## InOCl (indium oxychloride), 2D form
DFT-PBE results
cell parameter a: 3.576 Å
cell length b: 4.150 Å
average nearest-neighbour interatomic distance: 2.301 Å
thickness d from the bottommost to the topmost atom: 5.676 Å
shortest O–neighbor distance in the first coordination shell: 2.173 Å
longest O–X distance (X = first-shell neighbor): 2.258 Å

## Sr2TiPbO6 (Fm-3m)
DFT (r2SCAN) results
cell parameter a: 8.140 Å
calculated density: 6.482 g/cm³
average nearest-neighbour interatomic distance: 2.150 Å